Calculations on GaMe3 adsorbed on Si(110), with one H on each top Si atom (non-dissociative adsorption, θ = 0.80 nm⁻²) with r²SCAN+rVV10 yield a nearest nonbonded approach of adsorbate Ga to surface H of 2.29 Å.